Computed values

1. Ru2VGa in Fm-3m: r2SCAN reflectivity (450 nm) 69 %, reflectivity (550 nm) 65 %, reflectivity (633 nm) 64 %, reflectivity (650 nm) 63 %
2. Ni2RhTe3 in P21/m: r²SCAN+rVV10 Bader partial charge averaged over Ni sites 0.07 e, Bader partial charge averaged over Rh sites -0.19 e, Bader partial charge averaged over Te sites 0.02 e